Computed values

Compound & Space group & Case & Method & Remark & Result \\
\hline
4H-carborundum & - & vanadium replacing silicon adjacent to a fluorine interstitial defect, 4H polytype, charge +1, spin 1/2, on the quasi-cubic site of Si, about C1 symmetry, nucleus: C with 4 Si at 1.96 to 1.98 Å and 1 V at 2.14 Å, 2.14 Å from the atom with the most spin & PBEsol on HSE06 geometries & - & ¹³C isotropic hyperfine parameter a$_{iso}$ -6.23 MHz; dipolar part of the ¹³C hyperfine interaction, (A∥ − A$_{iso}$)/2 4.24 MHz; Voronoi atomic spin population ρ 0.045 electrons \\
P on Si's site with added H near the interface of HfO2 on Si(001) & - & 0.4 Å into the Si from interface 1, the upper (001) face of Si against HfO2 & HSE06 & one site in one model; the passivant doesn't stay bonded at the defect; this method missed its lab check & Fermi contact term of the P-31 hyperfine interaction on the highest-spin-density atom, charge state +1 28.8 MHz \\
hydroxylated rutile SnO2(110), with 4.7 terminal OH and 4.7 bridging OH per nm² & - & reaction O-H* + Sn(OMe)4 → O-Sn(OMe)3* + MeOH (first ligand exchange), 1.29 nm² cell & HSE06-D3(BJ)//r2SCAN+rVV10 & not checked against measurements; other bonds change too; sensitive to the slab's thickness & energy of adsorption before reaction, with negative values for bound states -1.96 eV; E(separated products) − E(separated reactants) -0.86 eV; E$_{rxn}$ with the gaseous product still adsorbed, relative to the separated reactants -1.46 eV; product desorption energy 0.60 eV \\
zero-bias MIM junction of FE ZrO$_2$(001) (Pca2_1) with W(110) on both sides & - & 8 cation planes thick, bcc W strained to fit the film, abrupt single-domain model, polarization counted from cubic fluorite, with 1/2 N added for each outermost cation at its top interface, polarized toward the top interface & RPBE on r2SCAN+rVV10 geometries & not checked against measurements; includes any change in the interface's reconstruction & uncorrected E$_{form}$ relative to the stoichiometric interface, with the nitrogen chemical potential set by N$_2$ at 0 K -1.47 eV per N added \\
InS/ZrSe$_2$ bilayer with InS in the GaSe structure on top, parallel, AbC BccB stacking & - & stacking order: bottom → top, anions: uppercase, in-plane lattices: strained to match & optB86b-vdW & not checked against measurements & valence band edge E$_v$ relative to the vacuum above the top surface -5.876 eV; conduction band edge E$_c$ relative to the vacuum level on the upper side -5.317 eV \\
tetragonal (P42/nmc) ZrO2 with La on 3.12% of the cation sites and Cl on 1.56% of the anion sites & - & stress-free, one quasi-random Zr31LaO63Cl cell & r2SCAN+rVV10 & - & average AIM (Bader) charge of O -1.34 e \\
hexagonal gallium mononitride & - & manganese replacing gallium adjacent to silicon replacing gallium (MnGa–SiGa), charge 0, Cs symmetry, local vibrational mode: the highest of 8, mainly a stretch of N-Si & r2SCAN & - & mode kinetic energy fraction on N at 1.74 Å from the defect's Si 0.70; kinetic energy distribution (KED) fraction for the Si atom in the defect 0.23; angle of the mode eigenvector to the crystallographic c axis at the defect's silicon atom 6 deg \\
orthorhombic silicon carbodiimide nitride (Si$_2$CN$_4$) & Aea2 & scandium replacing carbon (ScC), using elemental reference phases for the atomic chemical potentials & r2SCAN with HSE06 band edges & not converged with the cell's size; not checked against measurements & formation energy ΔE$_f$ with the Fermi level at the center of the bandgap 0.56 eV; stable charge state q at midgap E$_F$ 0.00 e \\
Al(111) (clean surface) & - & F atom (in F3S, which has no bond to the surface; bonded to S; F-S 1.68 Å) of reacted SF6 (split into F3S (with no bond to the surface) and 3 × F (on Al)), surface concentration Γ = 0.91 nm⁻² & PBEsol ΔSCF on r2SCAN+rVV10 geometries & its lab check passed, but had no case like this; other products may be lower; a charge-transfer final state, so the main line may lie higher & E$_B$(F 1s) (E$_F$ = 0, calibrated to one experimental line) 684.21 eV \\
hexagonal titanium disilicide (TiSi$_2$) & P6$_2$22 & C40-type, sheared along [-12-10] on the (0001) plane, remaining stresses relaxed to zero & r2SCAN & - & true (Cauchy) shear stress when sheared by 21% 14.7 GPa; true (Cauchy) shear stress when sheared by 24.5% 16.8 GPa \\
amorphous Ga-Zn mixed oxide with a molar Ga-to-Zn ratio of 2:1 & - & Zn atom (bonded to 4 O at 1.98 to 2.23 Å), non-defective cell, melt-quench realization 7 & r2SCAN & such values missed their lab check; a learned potential made the glass & C_Q (e²qQ/h) of ⁶⁷Zn 22.3 MHz; EFG asymmetry parameter η 0.52 \\
Pt(001)/P4mm-BaTiO$_3$(001)/Pt(001) junction in short circuit & - & 17 cation monolayers, BaO-terminated, fcc Pt pseudomorphically strained to the film, abrupt interfaces, monodomain, Pb fully replacing the outermost cations at the upper interface, P pointing away from the upper interface, planes indexed from the interface the polarization points away from & r2SCAN+rVV10 & not checked against measurements & plane-resolved DOS at E = E$_F$ in cation plane no. 1 0.072 per eV per cation; plane-resolved DOS at E = E$_F$ in cation plane no. 2 0.045 per eV per cation; plane-resolved DOS at E = E$_F$ in cation plane no. 3 0.0015 per eV per cation; plane-resolved DOS at E = E$_F$ in cation plane no. 4 0.0022 per eV per cation; plane-resolved DOS at E = E$_F$ in cation plane no. 5 3.4e-05 per eV per cation; plane-resolved DOS at E = E$_F$ in cation plane no. 6 0.00015 per eV per cation \\
surface-hydroxylated α-Al$_2$O$_3$(0001) with bridge-bonded OH at an areal density of 15.3 nm⁻² & - & band of the antisymmetric C-H stretch of CH2 bonded to two C (mixed with the antisymmetric C-H stretch of CH2 bonded to C and Si; antisymmetric C-H stretch of CH3 bonded to C; one mode per cell) at the reacting site after the step O-H* + Si(nPr)Cl3 → O-Si(nPr)Cl2* + HCl, 1.4 nm² supercell & PBEsol & such values missed their lab check in r2SCAN+rVV10; the product may have lower forms & ν̃_harm 3019 cm⁻¹ \\
polar o-phase (Pca21) Hf$_{0.5}$Zr$_{0.5}$O$_2$(001) with RuAl(110) top and bottom contacts shorted together & - & 8 cation planes thick, ordered alloy, CsCl-type RuAl strained to fit the film, abrupt single-domain model, polarization counted from cubic fluorite, with 1/2 O added for each outermost cation at its top interface, polarized away from the top interface, planes counted from the interface that the polarization points away from & r2SCAN+rVV10 & not checked against measurements & average atoms-in-molecules (AIM) charge per cation in cation layer 7 2.66 e; average atoms-in-molecules (AIM) charge per cation in cation layer 8 2.34 e \\
O split-off from surface-bound RhO(cod) on Rh(100), leaving Rh(cod)* and O* & - & cod: 1,5-cyclooctadiene & optB88-vdW//rev-vdW-DF2 & this method puts whole depositions too far uphill & reaction energy with each species adsorbed separately -0.09 eV \\
aqueous H$_2$O$_2$ with F⁻ oxidizing the Ge-Ge bond of the germanium model cluster Ge(OH)$_3$-GeH$_3$ & - & stepwise oxidation mechanism, with 3 additional explicit waters, etchant as a preformed complex at 1 M & ωB97M-V/C-PCM//B3LYP-D4 & this method missed its lab check; probably too high, as this functional overestimates saddles with a long O-O bond; ωB97M-V's barriers for Ge and SiGe are far above those from measured etch rates & Δ‡G at 25 °C (greatest increase from the reactants or any preceding local minimum) 105.2 kJ mol⁻¹; log10 of the per-bond transition state theory rate in s⁻¹ at 25 °C with 1 M preformed etchant complex -5.6 \\